First-principles data

* Y4AuCu2Zn in R-3m, (10-10) surface, 5.7 Å film: PET-OMAD-S (machine-learned potential) surface energy per unit area 1.10 J/m2
* RuTaPb₂O₆ in R-3, #148, Bi_Pb, 1 in 6: r²SCAN density of electronic states g(E) within roughly 0.4 eV on either side of the Fermi level 0.296 states/eV per atom, spin polarisation near the Fermi level -74.89 %, net spin magnetization integrated over the cell 2 μB, highest spin moment of any atom 0.531 μB